Si DB with three C nearest neighbours near the interface of SiO2/4H-SiC, polar faces, 0.8 Å into the 4H-SiC from interface 1, the Si face, (0001), of 4H-SiC against SiO2, total charge 0, reaction: Si• + HCl → Si-Cl + H | HSE06 (remark: one path at one site in one model; the released atom ends up bonded, not free; an end point may not be fully relaxed; not checked against measurements) | transition-state energy relative to the isolated neutral dangling bond and gas-phase HCl 2.27 eV | final-state energy relative to the isolated neutral dangling bond and gas-phase HCl -0.15 eV | ΔE of reaction, isolated reactants to isolated products 1.70 eV
•Ga≡N3 defect near the interface of SiO2 on polar-face GaN, 0.7 Å into the GaN from interface 1, the Ga face, (0001), of GaN against SiO2, total charge 0, reaction: among the atoms of Ga• + HCl, a step that breaks O-H and forms Ga-Cl | r2SCAN+rVV10 (remark: one path at one site in one model; a more direct path may be much lower; a doubtful saddle; no saddle lies above both ends; not checked against measurements) | transition-state energy relative to the isolated neutral dangling bond and gas-phase HCl 0.20 eV
threefold-coordinated As with a dangling bond, bonded to one As, one Ga and one In, near the interface of Al2O3 on the As-terminated In0.5Ga0.5As(001) surface, 1.4 Å into the In0.5Ga0.5As from interface 2, the lower As-terminated (001) face of In0.5Ga0.5As against Al2O3, total charge 0, reaction: among the atoms of As• + HCl, a step that breaks As-H and forms As-H | LC-ωPBE (remark: one path at one site in one model; a more direct path may be much lower; the dangling bond's spin starts on another atom; not checked against measurements) | transition-state energy relative to the isolated neutral dangling bond and gas-phase HCl 0.70 eV